formula, space group, functional, remark, formation energy [eV/atom]
CsNaLiP, R3m, OFR2, -, -0.4
BaSrCa₂Bi₂O, #107, PBEsol, -, -1.6
silver(I) metaphosphate, #12, r²SCAN+D4, -, -1.5
HfSn₃Se₈ (hafnium tin selenide), #164, vdW-DF-cx, doubtful: it includes the strain energy of another functional's geometry, -0.6
Cs4Cd2SeS3, Cm, r²SCAN+D3(BJ)-ATM, -, -1.3
Pb₂HgSnSe₄ (lead mercury tin selenide), #10, r²SCAN+rVV10, -, -0.5
ordered GaP₀.₈Sb₀.₂, #160, LDA, -, -0.3
Ca2HgNSb, P4/mmm, PET-OMAD-S (machine-learned potential), -, -0.7
intermetallic YPtSn, #186, HSE06, -, -1.2
intermetallic PtNiCuAl₃, #99, r²SCAN-L, -, -0.6
ordered Cd₀.₂₅Zn₀.₇₅Te, #215, HSE06, -, -0.6
ordered LaCl₁.₅I₁.₅, #174, r2SCAN, -, -2.4